Simulation summary

rev-vdW-DF2 gives Ga7AlTe3Se5 (P3m1) (-1.5% biaxial strain in the (0001) plane) a mh* (harmonic average over directions) of 0.286 m_0, an E(ε) − E(0) of 4.025 meV per atom and a mean in-plane stress σ∥ (positive = tensile) of -1.540 GPa. r²SCAN gives Rb2HgSnSe4 (I-42m) a mh* (harmonic average over directions) of 0.772 m_0, a GH of 11.78 GPa, a Young's modulus (Voigt–Reuss–Hill average) of 29.82 GPa, a single-crystal elastic constant C11 of 36.66 GPa and a single-crystal elastic constant C12 of 11.18 GPa. LMBJ predicts that tetragonal SrMg2P2 (No. 139) has a mh* (harmonic average over directions) of 0.547 m_0. optB88-vdW gives monoclinic As2S5 (No. 12) a mh* (harmonic average over directions) of 0.703 m_0. rev-vdW-DF2 gives OCl2 (I41/amd) (at 1 GPa) (remark: doubtful) a mh* (harmonic average over directions) of 1.642 m_0. r²SCAN gives trigonal AgGaS2 (No. 156) ([11-20] axis strained uniaxially by -3%) a mh* (harmonic average over directions) of 0.709 m_0, an E(ε) − E(0) of -1.521 meV per atom and a uniaxial stress (tension positive) of -0.393 GPa. LAK gives monoclinic YAgSSe (No. 4) (P = 4 GPa) a mh* (harmonic average over directions) of 0.550 m_0. BEEF-vdW predicts that rhombohedral ordered Ba0.5Sr0.5HfO3 (No. 160) (remark: doubtful) has a mh* (harmonic average over directions) of 1.318 m_0.